Simulation summary

formula  symmetry  case  theory  remark  result
CaAgGa$_4$  #12  -  PET-OMAD-S (machine-learned potential)  -  lowest optical phonon at the zone centre (negative if imaginary) 38.18 cm⁻¹
Fe4Pt3Ni  P4/mmm  (110) surface, 3.8 Å film  PBEsol+DMFT  -  calculated band gap 0.00 eV
ScFe4Al8  I4/mmm  neutral Al vacancy (14-fold site), 26-atom cell, from the pure elements  r2SCAN  -  formation energy 2.40 eV
Ge$_8$S$_3$Se$_3$Te$_2$  #8  two-dimensional structure, 1L  HSE06  doubtful  electron affinity 3.33 eV
K4NaAt5  R-3m  (11-20) surface, 10.0 Å film  HSE06  -  calculated smallest direct gap 3.607 eV
Ba$_4$As$_2$O  #107  (100) surface, film thickness 5.1 Å  vdW-DF-cx  doubtful  calculated smallest direct gap 1.597 eV
FeZnO$_3$  #148  Hg atom occupying a Zn lattice site (HgZn), 1-in-8 replacement  r2SCAN  -  lattice constant a 5.051 Å; lattice constant c 13.85 Å; change in volume per atom 2.643 %
VPt3S2Se6  Pm  sheet, 1 layer  rVV10  -  largest spin moment on one atom 1.096 μB
MoSi2-type Au$_2$Al  -  Cr atom occupying an Al lattice site (CrAl), 1-in-9 replacement  PBEsol  -  substitution energy 1.30 eV
HfZrAuAg  #99  neutral missing Hf atom (VHf), 32-atom simulation cell  r2SCAN+SOC  -  density of states within about 0.4 eV of the Fermi level 0.571 states/eV per atom
Na4LiRuO4  C2  -  PBEsol  -  volume 13.4 Å³ per atom
Au$_3$Ag$_4$  #12  (100) surface, film thickness 12.3 Å  optB86b-vdW  doubtful: it includes the strain energy of another functional's geometry  surface energy 1.23 J/m²